Calculated properties

r2SCAN run on monoclinic Sn5Ge4Si3 (space group Cm, monoclinic) finished: density of states within about 0.4 eV of the Fermi level = 0.117 states/eV per atom
r2SCAN run on orthorhombic W2Al3Ge (tungsten aluminum germanide) (space group Amm2, orthorhombic) finished: density of states within about 0.4 eV of the Fermi level = 0.614 states/eV per atom